Relaxed structures from a DFT study of the Al vacancy at the As core of the 30° Shockley partial in AlAs (F-43m)

They can include metastable forms and reference structures, such as a clean host or a free molecule. Learned potentials proposed many of the starting structures, and made any amorphous part.

The defect in the dipole's cell (Al287As288, charge -3), relaxed in r2SCAN:
575
Lattice="21.4726 -19.6914 0.9582 20.3661 19.6914 -0.876 0 0 16.0645" pbc="T T T"
As 12.508 9.411 -0.363
Al 12.497 6.927 -0.298
As 26.47 9.386 -0.251
Al 28.783 10.206 -0.344
As 17.217 6.135 -0.2
As 24.19 6.122 -0.181
Al 19.537 6.941 -0.173
Al 26.502 6.937 -0.242
As 19.507 9.396 -0.189
Al 14.842 10.222 -0.248
Al 21.827 10.204 -0.189
As 14.866 12.689 -0.227
As 21.816 12.653 -0.155
Al 17.198 13.504 -0.157
Al 24.134 13.456 -0.191
Al 17.278 3.678 -0.132
Al 24.258 3.668 -0.122
As 24.129 15.893 -0.113
As 17.252 15.964 -0.07
Al 15.227 0.409 0.014
Al 22.069 0.392 0.024
Al 19.583 16.799 -0.05
As 12.994 -0.457 0.072
Al 12.998 -2.916 0.227
Al 26.901 -2.866 0.227
As 29.339 -6.952 0.396
Al 10.752 -6.31 0.418
As 10.78 -3.913 0.403
As 31.688 -3.595 0.373
As 8.422 -7.066 0.545
Al 31.667 -6.082 0.481
Al 6.079 -3.023 0.719
Al 34.044 -2.816 0.826
Al 3.87 0.385 1.01
As 41.222 -0.43 1.064
Al 38.947 0.414 1.126
As 6.044 -0.621 1.215
As 34.212 -0.371 1.224
As 4.292 2.83 1.263
Al 34.55 3.755 1.475
As 6.673 6.091 1.46
As 34.588 6.205 1.506
As 9.455 -0.535 1.637
As 32.241 3.021 1.631
Al 6.707 3.59 1.55
Al 9.005 6.92 1.604
Al 29.959 7.008 1.65
Al 11.344 10.264 1.622
As 11.436 2.8 1.736
As 13.709 6.132 1.725
As 29.941 9.447 1.664
Al 13.736 3.66 1.804
Al 27.725 3.68 1.824
As 20.71 6.126 1.842
As 27.666 6.138 1.763
Al 16.031 6.945 1.796
Al 23.025 6.938 1.828
As 16.019 9.409 1.771
As 22.992 9.39 1.814
Al 18.344 10.22 1.818
Al 25.309 10.203 1.767
As 25.304 12.644 1.792
As 30.076 -0.429 1.916
As 18.462 2.858 1.896
As 25.421 2.854 1.893
Al 20.774 3.67 1.904
As 18.351 12.679 1.851
Al 20.674 13.494 1.862
As 20.703 15.948 1.942
Al 23.021 16.779 1.914
As 23.25 -0.427 2.041
Al 11.691 0.327 1.985
Al 18.61 0.403 2.04
Al 25.555 0.398 2.005
As 16.322 -0.416 2.068
As 18.763 -16.815 2.216
Al 21.091 -15.995 2.198
As 21.073 -3.697 2.178
Al 16.426 -2.873 2.182
Al 23.389 -2.882 2.187
As 21.155 -13.531 2.265
Al 16.533 -12.687 2.307
Al 23.494 -12.737 2.305
As 23.501 -10.266 2.308
As 16.531 -10.231 2.324
Al 18.847 -9.423 2.288
As 18.818 -6.965 2.261
As 25.813 -6.988 2.318
Al 14.178 -6.159 2.315
Al 21.136 -6.155 2.255
As 14.137 -3.708 2.256
As 28.092 -3.692 2.276
Al 9.578 -2.916 2.296
Al 30.416 -2.831 2.309
Al 32.211 0.669 2.3
Al 11.901 -9.462 2.434
Al 25.833 -9.458 2.373
As 11.892 -7.032 2.442
Al 28.138 -6.153 2.38
As 30.497 -10.281 2.49
As 32.836 -6.943 2.52
Al 7.27 -6.275 2.569
As 7.322 -3.879 2.595
Al 35.179 -6.157 2.731
As 35.234 -3.694 2.816
Al 37.589 -2.884 2.911
As 2.711 -0.455 2.968
Al 0.48 0.421 3.036
As 37.813 -0.429 3.126
Al 35.517 0.376 3.22
As 35.669 2.86 3.444
As 7.914 2.636 3.452
Al 33.436 7.01 3.537
As 10.216 6.109 3.622
Al 10.127 3.61 3.668
Al 31.147 3.828 3.672
As 31.107 6.26 3.657
Al 12.521 6.959 3.71
As 12.525 9.438 3.651
Al 28.781 10.255 3.692
As 6.475 -0.44 3.786
As 14.952 2.864 3.842
As 28.891 2.86 3.822
As 17.218 6.134 3.817
As 24.195 6.13 3.836
Al 19.538 6.944 3.844
Al 26.505 6.958 3.776
As 19.515 9.402 3.827
As 26.475 9.409 3.769
Al 14.853 10.244 3.769
Al 21.835 10.219 3.826
As 14.871 12.709 3.793
Al 24.157 13.499 3.807
As 21.947 2.853 3.923
Al 17.269 3.673 3.886
Al 24.254 3.674 3.894
As 21.839 12.673 3.853
Al 17.204 13.514 3.865
As 24.201 15.94 3.861
As 26.686 -0.424 4.046
Al 15.082 0.407 4.031
Al 22.078 0.397 4.038
Al 28.989 0.382 3.961
As 17.256 15.973 3.96
Al 19.593 16.8 3.975
As 12.792 -0.421 4.082
As 19.779 -0.42 4.058
As 22.246 -16.818 4.195
Al 24.625 -16.053 4.242
Al 17.61 -15.994 4.238
As 17.592 -3.691 4.2
As 24.572 -3.704 4.219
Al 12.931 -2.87 4.238
Al 19.897 -2.876 4.176
As 24.659 -13.571 4.311
As 17.675 -13.528 4.302
Al 19.997 -12.714 4.279
As 20.006 -10.249 4.296
Al 15.372 -9.415 4.342
Al 22.332 -9.44 4.306
As 15.343 -6.963 4.324
As 22.307 -6.977 4.273
Al 24.632 -6.164 4.306
Al 17.651 -6.146 4.269
Al 26.892 -2.872 4.251
Al 27.011 -12.776 4.426
As 27.01 -10.286 4.395
As 13.065 -10.24 4.433
As 29.343 -6.951 4.411
Al 10.697 -6.15 4.417
As 10.651 -3.71 4.371
As 31.702 -3.587 4.385
Al 29.335 -9.436 4.477
Al 31.672 -6.079 4.495
Al 6.123 -2.814 4.468
As 8.398 -6.999 4.598
Al 34.082 -2.847 4.831
Al 4.252 0.319 4.759
Al 32.281 0.669 4.89
As 41.204 -0.431 5.121
Al 38.921 0.412 5.183
As 34.419 -0.439 5.263
As 4.376 2.791 5.254
Al 6.785 3.549 5.368
Al 34.574 3.759 5.476
As 6.706 6.065 5.493
As 34.599 6.207 5.523
Al 9.024 6.93 5.595
Al 11.35 10.273 5.635
As 11.421 2.835 5.725
As 32.284 3.001 5.651
As 13.714 6.14 5.74
Al 29.954 7.029 5.682
As 29.939 9.469 5.688
Al 13.73 3.665 5.82
Al 27.716 3.69 5.814
As 27.664 6.149 5.777
Al 16.037 6.952 5.811
Al 23.03 6.952 5.843
As 16.03 9.418 5.784
As 23.001 9.408 5.83
Al 18.356 10.231 5.833
Al 25.316 10.238 5.783
As 25.3 12.689 5.809
As 9.217 -0.467 5.869
As 18.46 2.862 5.912
As 25.414 2.858 5.906
Al 20.774 3.674 5.921
As 20.714 6.133 5.859
As 18.376 12.692 5.864
Al 20.703 13.516 5.872
Al 23.107 16.813 5.899
As 30.273 -0.362 5.959
Al 11.483 0.364 6.034
Al 18.584 0.405 6.041
Al 25.523 0.401 6.034
As 20.77 15.974 5.951
As 16.283 -0.409 6.05
As 23.228 -0.429 6.066
As 18.759 -16.816 6.231
Al 21.093 -16 6.206
As 21.07 -3.697 6.199
Al 16.401 -2.864 6.19
Al 23.385 -2.883 6.206
As 21.156 -13.534 6.28
Al 16.541 -12.683 6.323
Al 23.493 -12.728 6.301
As 23.504 -10.258 6.316
As 16.535 -10.228 6.343
Al 18.85 -9.421 6.306
As 18.819 -6.964 6.281
As 25.823 -6.973 6.328
Al 21.136 -6.156 6.273
Al 14.163 -6.137 6.325
As 14.104 -3.686 6.254
As 28.12 -3.669 6.289
Al 30.448 -2.794 6.322
Al 11.888 -9.413 6.438
Al 25.836 -9.443 6.376
As 11.86 -6.967 6.419
Al 28.151 -6.137 6.394
Al 9.491 -2.802 6.377
As 30.504 -10.273 6.507
As 32.838 -6.936 6.537
Al 7.211 -6.08 6.576
As 7.174 -3.615 6.582
Al 35.181 -6.152 6.757
As 2.999 -0.419 6.841
As 35.227 -3.689 6.858
Al 37.583 -2.876 6.938
Al 0.677 0.399 6.978
As 37.764 -0.418 7.185
Al 35.469 0.438 7.307
As 7.926 2.798 7.54
As 35.674 2.897 7.47
Al 33.431 7.017 7.544
As 10.215 6.132 7.644
Al 10.234 3.652 7.695
Al 31.126 3.765 7.662
As 31.118 6.215 7.659
Al 12.532 6.967 7.724
As 12.529 9.444 7.668
Al 28.764 10.303 7.686
As 28.858 2.885 7.826
As 17.221 6.141 7.834
Al 26.505 6.964 7.791
As 19.521 9.412 7.845
As 26.472 9.421 7.782
Al 14.861 10.244 7.782
Al 21.842 10.232 7.843
As 14.886 12.708 7.806
Al 24.163 13.52 7.835
Al 8.297 0.338 7.939
Al 29.024 0.434 7.911
As 14.953 2.869 7.858
As 21.948 2.855 7.94
Al 17.27 3.678 7.901
Al 24.257 3.679 7.911
As 24.194 6.137 7.852
Al 19.542 6.952 7.861
As 21.845 12.689 7.877
Al 17.22 13.519 7.875
As 24.191 15.973 7.913
As 26.724 -0.414 8.031
Al 15.083 0.409 8.032
As 17.29 15.978 7.963
Al 19.633 16.811 7.977
As 12.789 -0.407 8.059
As 19.75 -0.418 8.069
Al 22.057 0.397 8.057
As 22.28 -16.827 8.187
Al 24.637 -16.029 8.184
As 17.574 -3.686 8.209
As 24.582 -3.699 8.23
Al 19.884 -2.875 8.189
Al 17.624 -15.989 8.258
As 24.662 -13.552 8.3
As 17.683 -13.525 8.318
Al 20.004 -12.712 8.292
As 20.013 -10.248 8.31
Al 22.338 -9.439 8.318
As 15.33 -6.956 8.331
As 22.314 -6.976 8.286
Al 24.638 -6.161 8.319
Al 17.642 -6.142 8.282
Al 12.921 -2.855 8.251
Al 26.904 -2.865 8.259
Al 27.001 -12.74 8.401
As 27.008 -10.261 8.4
As 13.051 -10.221 8.435
Al 15.365 -9.411 8.354
As 29.343 -6.949 8.429
Al 10.691 -6.146 8.431
As 10.641 -3.712 8.374
As 31.691 -3.593 8.405
Al 29.338 -9.43 8.49
Al 31.671 -6.079 8.513
As 8.371 -6.937 8.566
Al 6.13 -2.852 8.717
Al 34.048 -2.816 8.859
Al 4.009 0.447 8.951
As 6.24 -0.416 9.081
As 41.326 -0.419 9.074
Al 39.019 0.408 9.151
As 34.211 -0.372 9.259
As 4.291 2.893 9.273
Al 6.673 3.677 9.436
Al 34.554 3.753 9.503
As 6.678 6.149 9.484
As 34.593 6.203 9.531
Al 9.022 6.939 9.622
As 32.245 3.02 9.659
Al 29.956 7.031 9.669
As 29.933 9.479 9.67
Al 11.352 10.272 9.655
As 11.458 2.856 9.764
Al 13.769 3.687 9.847
As 27.669 6.149 9.79
As 13.718 6.153 9.761
Al 16.043 6.959 9.831
As 16.029 9.422 9.804
As 22.998 9.407 9.848
Al 25.313 10.233 9.801
As 25.304 12.685 9.83
As 30.078 -0.43 9.946
As 18.455 2.86 9.928
As 25.423 2.859 9.922
Al 20.77 3.672 9.936
Al 27.726 3.688 9.853
As 20.711 6.131 9.875
Al 23.027 6.951 9.86
Al 18.356 10.234 9.851
As 18.371 12.695 9.886
Al 20.698 13.517 9.896
Al 23.079 16.819 9.948
Al 25.556 0.401 10.033
As 20.751 15.976 9.983
As 9.449 -0.436 10.094
As 16.253 -0.409 10.075
As 23.252 -0.426 10.066
Al 11.694 0.419 10.095
Al 18.565 0.402 10.059
As 18.785 -16.819 10.239
Al 21.114 -16.005 10.206
As 21.074 -3.698 10.204
Al 16.394 -2.864 10.206
Al 23.39 -2.882 10.216
As 21.164 -13.539 10.289
Al 16.538 -12.688 10.335
Al 23.497 -12.732 10.307
As 23.503 -10.263 10.331
As 16.536 -10.232 10.349
Al 18.852 -9.424 10.316
As 18.821 -6.966 10.287
As 25.814 -6.98 10.346
Al 21.139 -6.156 10.283
Al 14.157 -6.135 10.338
As 14.091 -3.682 10.268
As 28.095 -3.691 10.308
Al 30.418 -2.831 10.34
Al 32.211 0.67 10.33
Al 25.832 -9.447 10.392
As 11.848 -6.951 10.442
Al 28.14 -6.151 10.412
Al 9.504 -2.868 10.387
As 30.504 -10.267 10.527
Al 11.883 -9.403 10.451
As 32.842 -6.937 10.553
Al 7.245 -6.168 10.627
As 7.234 -3.729 10.698
Al 35.187 -6.152 10.761
As 35.244 -3.69 10.846
Al 37.603 -2.881 10.936
As 2.887 -0.409 10.983
As 37.835 -0.426 11.135
Al 0.592 0.409 11.059
Al 7.427 0.389 11.172
Al 35.532 0.376 11.24
As 7.796 2.833 11.482
As 35.679 2.859 11.47
Al 33.435 7.013 11.551
Al 10.18 3.581 11.71
Al 31.148 3.828 11.695
As 10.182 6.078 11.666
As 31.107 6.261 11.67
Al 12.508 6.936 11.747
As 12.513 9.419 11.687
Al 28.784 10.251 11.707
As 28.892 2.86 11.849
Al 26.506 6.959 11.803
As 26.476 9.411 11.795
Al 14.846 10.234 11.801
As 14.867 12.702 11.824
As 14.954 2.859 11.886
Al 17.275 3.673 11.925
Al 24.255 3.674 11.923
As 17.217 6.135 11.853
As 24.195 6.131 11.864
Al 19.539 6.947 11.878
As 19.518 9.407 11.861
Al 21.839 10.226 11.861
As 21.845 12.684 11.895
Al 17.202 13.512 11.895
Al 24.165 13.509 11.858
As 24.2 15.967 11.938
Al 28.991 0.382 11.99
As 21.948 2.852 11.951
As 17.257 15.973 11.989
Al 19.594 16.804 12.002
As 19.776 -0.422 12.062
As 26.687 -0.423 12.075
Al 15.088 0.402 12.089
Al 22.077 0.395 12.057
As 22.247 -16.817 12.221
Al 24.59 -15.999 12.242
As 17.588 -3.693 12.21
As 24.572 -3.704 12.248
Al 19.895 -2.878 12.197
As 12.778 -0.422 12.173
Al 17.622 -15.998 12.262
As 17.682 -13.531 12.328
As 24.647 -13.533 12.333
Al 20.004 -12.718 12.303
As 20.01 -10.253 12.323
Al 22.335 -9.444 12.334
As 15.341 -6.965 12.331
As 22.309 -6.98 12.302
Al 24.632 -6.164 12.337
Al 17.651 -6.148 12.289
Al 12.937 -2.875 12.289
Al 26.893 -2.871 12.282
Al 26.988 -12.731 12.438
As 27.005 -10.255 12.422
As 13.063 -10.235 12.428
Al 15.373 -9.417 12.361
As 29.345 -6.947 12.446
As 10.628 -3.661 12.444
As 31.704 -3.586 12.416
Al 29.337 -9.429 12.512
Al 10.69 -6.13 12.466
Al 31.674 -6.078 12.527
As 8.399 -6.998 12.608
Al 6.152 -2.882 12.776
Al 34.083 -2.846 12.858
Al 32.281 0.672 12.917
Al 4.052 0.406 13.038
As 41.224 -0.423 13.12
As 6.334 -0.447 13.206
Al 38.931 0.412 13.193
As 34.421 -0.437 13.281
As 4.26 2.866 13.303
Al 6.623 3.642 13.482
Al 34.576 3.76 13.499
As 6.669 6.12 13.506
As 34.598 6.208 13.542
Al 9.01 6.919 13.648
As 32.285 3.005 13.677
Al 29.957 7.007 13.7
As 29.946 9.441 13.695
Al 11.343 10.262 13.672
As 11.395 2.791 13.788
Al 27.716 3.683 13.842
As 13.694 6.117 13.78
As 27.663 6.14 13.803
Al 16.024 6.938 13.846
As 16.015 9.404 13.817
Al 25.31 10.206 13.817
As 25.294 12.652 13.85
As 18.469 2.858 13.944
As 25.414 2.854 13.935
Al 13.731 3.644 13.865
As 20.713 6.127 13.89
Al 23.028 6.94 13.874
As 22.993 9.393 13.863
Al 18.343 10.219 13.866
As 18.358 12.679 13.897
Al 20.683 13.501 13.91
As 30.275 -0.361 13.99
Al 20.78 3.67 13.952
As 20.727 15.96 13.992
Al 23.053 16.79 13.967
As 16.337 -0.422 14.067
As 23.226 -0.432 14.09
Al 18.623 0.402 14.06
Al 25.522 0.397 14.062
Al 21.09 -15.997 14.24
As 21.069 -3.701 14.223
Al 16.428 -2.877 14.215
Al 23.384 -2.886 14.235
Al 11.657 0.367 14.241
As 18.759 -16.816 14.263
As 21.153 -13.532 14.311
Al 16.542 -12.685 14.348
Al 23.486 -12.723 14.343
Al 18.85 -9.424 14.333
As 18.817 -6.966 14.305
Al 14.181 -6.166 14.348
Al 21.135 -6.159 14.301
As 14.137 -3.716 14.27
As 28.119 -3.668 14.321
As 23.501 -10.255 14.353
As 16.534 -10.23 14.366
Al 11.899 -9.451 14.447
Al 25.832 -9.439 14.417
As 11.884 -7.013 14.421
As 25.821 -6.97 14.364
Al 28.149 -6.135 14.428
Al 30.448 -2.793 14.353
As 30.497 -10.284 14.543
As 32.832 -6.945 14.57
Al 7.244 -6.234 14.649
Al 9.549 -3.038 14.591
As 7.235 -3.804 14.733
Al 35.174 -6.158 14.788
As 35.218 -3.694 14.887
Al 37.57 -2.877 14.963
As 2.823 -0.437 14.986
Al 0.549 0.412 15.06
As 9.588 -0.663 15.205
As 37.754 -0.416 15.193
Al 35.461 0.441 15.327
Al 7.405 0.361 15.405
As 7.777 2.81 15.522
As 35.667 2.901 15.501
Al 33.433 7.001 15.571
Al 31.125 3.76 15.693
As 10.172 6.063 15.685
As 31.116 6.208 15.69
Al 10.172 3.56 15.763
Al 29.023 0.432 15.943
As 14.966 2.858 15.894
As 28.856 2.882 15.858
As 21.95 2.849 15.972
As 19.768 -0.422 16.1
As 26.72 -0.415 16.063
As 22.239 -16.819 16.242
As 17.589 -3.695 16.24
Al 19.895 -2.879 16.22
Al 17.618 -15.985 16.29
Al 24.593 -16.018 16.296
As 17.677 -13.521 16.35
Al 20 -12.71 16.327
As 20.008 -10.246 16.343
As 22.31 -6.976 16.321
Al 17.648 -6.151 16.312
As 24.578 -3.7 16.264
As 24.645 -13.547 16.354
As 27.002 -10.268 16.438
Al 15.367 -9.424 16.384
Al 22.335 -9.441 16.358
As 15.339 -6.971 16.362
Al 24.635 -6.163 16.356
Al 26.989 -12.748 16.47
As 13.054 -10.241 16.459
Al 29.332 -9.435 16.527
